DFT results

GaInSe2 in P3m1, ultrathin sheet, layer count 1 by r²SCAN+D3(BJ) (remark: doubtful) → ionization energy 6.35 eV
SiGe in Iba2 by r2SCAN (remark: doubtful) → density of states within about 0.4 eV of the Fermi level 0.096 states/eV per atom
SnZrPbBaO6 in F-43m by HSEsol → calculated band gap 4.34 eV
In3YN4 in Pm-3m, In(Y)^{0}, cell size N_atoms = 32 by r2SCAN → density of states within about 0.4 eV of the Fermi level 0.015 states/eV per atom